First-principles data

formula, method, formation energy [eV/atom], experiment
cubic F₂Pb, WC, -2.45, "formation enthalpy -161.6 kcal/mol, or -2.336 eV/atom (β, 298 K)"